First-principles data

At the r2SCAN level, monoclinic NiCoO2 in P2/m shows a maximum local spin moment of 2.587 Bohr magnetons. According to GW (G0W0 from PBE), wurtzite GaN in P63mc (at 4 GPa) has a calculated energy band gap of 3.1 eV. In the lab, GaN (P63mc) at ambient pressure shows a band gap of 3.36 eV (bulk).